crystal  space group  system  theory  result
PbCdIn2Te4  R3m  -  r2SCAN+rVV10  volumetric mass density 6.75 g/cm³; energy relative to the most stable decomposition products 79 meV/atom; cohesive energy per atom 2.86 eV atom⁻¹; DOS at EF 0.26 per eV per atom
Co3Ni2Rh  P-62m  double counting: fixed, kelvin: 600  PBEsol+DMFT at 600 K with a fixed double counting, paramagnetic  DMFT-calculated electronic gap of the paramagnet 0.0 eV; correlation-induced mass enhancement calculated with DMFT 2.2; Sommerfeld coefficient γ per formula unit from DMFT 110.4 mJ/(mol K²); largest long-lived local moment along one axis in paramagnetic DMFT 1.0 μB; largest single-axis instantaneous local moment from dynamical mean-field theory 1.68 μB
CuMn2F6  C2/m  -  r2SCAN  maximum atomic magnetic moment μ_max 4.11 μB; saturation magnetic polarisation Js 0.96 T
Cs2LiAuS2  Cccm  -  HSE06  computed band gap 2.9 eV